CuLu$_2$O$_4$ (space group Cmce, orthorhombic); GGA-PBEsol; density of states within about 0.4 eV of the Fermi level: 0.160 states/eV per atom
PtMo (space group P$\bar{6}$m2, hexagonal), same cell size and shape as MoRu; HSE06 hybrid DFT; lowest optical phonon at the zone centre (negative if imaginary): 165.8 cm⁻¹